Sc2AlGaO6 (space group No. 146) by GW (G₀W₀@PBE) → calculated band gap 6.7 eV